Task: estimate the HSE06 on r2SCAN geometries result for a Ga atom (bonded to 4 O; to 5 O without the defect; 2.49 Å from the defect) at an O vacancy holding two H (charge +2; as one H on metal and a hydroxyl; the missing O was bonded to 2 Ga and 1 Zn; nearest metals Ga at 2.0 Å, Zn at 2.1 Å, Ga at 2.5 Å, Ga at 3.1 Å and In at 3.4 Å) in amorphous InGaZnO4 (remark: such values missed their lab check; a learned potential made the glass).
Answer: ⁷¹Ga quadrupolar coupling constant C_Q 16.0 MHz